First-principles data

We ran r2SCAN-D4//ωB97X-D3(BJ) on the gas-phase reaction Si(CH3)3(OCH3) + SiF(OH)(OSiH3)2 → Si(CH3)3(OSiF(OSiH3)2) + CH3OH (second reactant: a molecular model of a silanol beside a fluoride; surface modeled: silica) (remark: not checked against measurements) and found that its ΔH‡(298 K) relative to separated reactants on the singlet surface is 84.4 kJ mol⁻¹.
When NH<sub>3</sub> adsorbed on Ru(10-15) (simulation cell of 1.35 nm² in the surface plane) is calculated with r2SCAN+rVV10//rev-vdW-DF2, the average E<sub>ads</sub> at 0.7 adsorbates/nm², negative for exothermic adsorption is -1.48 eV, the average E<sub>ads</sub> at 3.0 adsorbates/nm², negative for exothermic adsorption is -1.28 eV, the average E<sub>ads</sub> at 4.4 adsorbates/nm², negative for exothermic adsorption is -1.13 eV and the average E<sub>ads</sub> at 5.9 adsorbates/nm², negative for exothermic adsorption is -1.04 eV.
We ran RPBE on a single Mo adatom on two layers of pseudomorphic Mo on Ta(110) (remark: the same calculation in r2SCAN+rVV10 missed its lab check on metal adatoms; the added element's arrangement is assumed) and found that its adsorption energy relative to the free atom (negative = bound) is -4.484 eV.
We ran r2SCAN+rVV10 on clean GaSb(110) with adsorbed HF (adsorbed as the whole molecule, 0.63 per square nanometre) and found that its surface deformation energy is 0.05 eV, its adsorbate contribution to the deformation energy is 0.02 eV, its interaction energy between the distorted adsorbate and distorted surface is -0.53 eV, its non-local van der Waals contribution to the adsorption energy is -0.08 eV, its ΔZPE_ads is 0.04 eV and its maximum harmonic frequency of the adsorbate is 3431 1/cm.